Simulation summary

With HSE06, we obtain for a selenium dopant on an oxygen site (Se_O) (site 1 of 2) in TlCdN3O6 (No. 146) (Se doping level: 16.7%) a c of 9.874 Å and a relative change in volume per atom of 19.56 %.
Calculations on a (11-20)-oriented surface of VTi3CN3 (No. 160) (5.9 Å thick layer) with HSE06 yield an electronic density of states near the Fermi level (within about 0.2 eV) of 0.357 states/eV per atom.
Calculations on a 2D sheet of BiSbTe2Se with PBEsol+D3 yield an IP of 5.21 eV.
With PET-MAD-S 1.6+D3(BJ) (machine-learned potential), we obtain for a 2D sheet of InSbSTe2 (No. 6) (number of layers: 1) a ΔHf of -0.31 eV per atom.
When AlAs (F-43m) is measured, the smallest direct gap is 2.9 eV (300 K). With TPSS, we obtain for AlAs a computed minimum direct band gap of 2.168 eV.
Calculations on a neutral S vacancy in a sheet of Nb2CSSe (35-atom cell, from the pure elements) with r2SCAN yield a defect formation enthalpy ΔHf of 2.19 eV.
Calculations on neutral antisite germanium on the silicon sublattice (Ge_Si) (site 7 of 7) in WTi3GeSi7 (No. 3) (36-atom supercell) with PBEsol yield an electronic density of states near the Fermi level (within about 0.4 eV) of 0.311 states/eV per atom.
With HSE06, we obtain for rorisite (CaFCl) (ε_biaxial = +1.2%, strain plane (001)) a computed largest eigenvalue gap in the neighborhood of the Fermi level of 7.233 eV and a computed energy of the lowest unoccupied state relative to the highest occupied state of 7.233 eV.
Calculations on Pd8CdAu7Bi2 (Cm) with MACE-MPA-0 (machine-learned potential) yield a ΔHf of -0.15 eV per atom.
With r2SCAN+rVV10, we obtain for RuNi4Al5 (C2/m) a ΔHf of -0.68 eV per atom.
With PBEsol, we obtain for a (100)-oriented surface of Co3Fe4 (No. 139) (5.6 Å thick layer) a surface energy σ of 2.92 J/m^2.
Experiment gives bulk BaO (phase not stated) a band gap of 3.98 eV (2 K, direct, at X). With HSE06, we obtain for a (10-10)-oriented surface of BaO (No. 194) (7.8 Å thick layer) a computed band gap of 2.64 eV.
Calculations on PtZnLa2O6 (No. 148) with HSE06 yield a computed largest eigenvalue gap in the neighborhood of the Fermi level of 3.454 eV and a computed energy of the lowest unoccupied state relative to the highest occupied state of 3.454 eV.
Calculations on a cadmium dopant on an indium site (Cd_In) (next to 4 P) in Ga2In2P3As (No. 8) (1 out of 8) with vdW-DF yield a computed largest eigenvalue gap in the neighborhood of the Fermi level of 0.503 eV and a computed energy of the lowest unoccupied state relative to the highest occupied state of 0.000 eV.
With HSE06, we obtain for a phosphorus dopant on a nitrogen site (P_N) (next to 1 Mg, 2 Sc and 1 Sn) in SnScMgN3 (No. 9) (1 out of 24) an a-axis lattice constant of 10.55 Å, a lattice constant b of 6.049 Å, a c of 5.382 Å, a ⟨dNN⟩ (dopant site, 4-fold coordination) of 2.453 Å and a relative change in volume per atom of 2.149 %.
Calculations on a titanium dopant on a scandium site (Ti_Sc) in CoZrScGe2 (No. 12) (Ti doping level: 25%) with r2SCAN yield an electronic density of states near the Fermi level (within about 0.4 eV) of 0.578 states/eV per atom.